compound	case	functional	remark	result
gaseous BeMe	name: methylberyllium	PBE0-D3(BJ)//ωB97X-D3(BJ)	not checked against measurements	vertical ionisation energy (VIE) 7.95 eV; adiabatic ionisation energy 7.93 eV; vertical first electron affinity 0.45 eV; electron affinity (adiabatic) 0.49 eV; anion VDE 0.48 eV
gaseous SnHEt	name: ethylhydridotin	B2GP-PLYP-D3(BJ)//ωB97X-D3(BJ)	not checked against measurements	vertical ionisation energy (VIE) 8.20 eV; adiabatic ionisation energy 7.84 eV; vertical first electron affinity 0.86 eV; electron affinity (adiabatic) 0.94 eV; anion VDE 0.95 eV
gaseous GeMeI2	name: diiodo(methyl)germanium	B2GP-PLYP-D3(BJ)//ωB97X-D3(BJ)	not checked against measurements	vertical ionisation energy (VIE) 7.91 eV; adiabatic ionisation energy 7.13 eV; electron affinity (adiabatic) 3.01 eV
gaseous CFClBr2	name: dibromochlorofluoromethane	B2GP-PLYP-D3(BJ)//ωB97X-D3(BJ)	-	vertical ionisation energy (VIE) 10.67 eV
gaseous As(SiMe3)Cl2	name: dichloro(trimethylsilyl)arsine	B2GP-PLYP-D3(BJ)//ωB97X-D3(BJ)	not checked against measurements	vertical ionisation energy (VIE) 8.71 eV; adiabatic ionisation energy 8.21 eV; electron affinity (adiabatic) 1.61 eV; anion VDE 3.50 eV
gaseous GeEtCl	name: chloro(ethyl)germanium	PBE0-D3(BJ)//ωB97X-D3(BJ)	not checked against measurements	vertical ionisation energy (VIE) 8.69 eV; adiabatic ionisation energy 8.33 eV; vertical first electron affinity 0.89 eV; electron affinity (adiabatic) 1.10 eV; anion VDE 1.24 eV
gaseous Ir(C5Me5)(cod)	name: (1,5-cyclooctadiene)(pentamethylcyclopentadienyl)iridium	PBE0-D3(BJ)//ωB97X-D3(BJ)	not checked against measurements	vertical ionisation energy (VIE) 6.50 eV; adiabatic ionisation energy 6.13 eV
gaseous GaH(OMe)	name: hydrido(methoxo)gallium	ωB97M-V//ωB97X-D3(BJ)	not checked against measurements	vertical ionisation energy (VIE) 8.13 eV; adiabatic ionisation energy 7.06 eV; vertical first electron affinity 1.05 eV; electron affinity (adiabatic) 1.55 eV; anion VDE 1.93 eV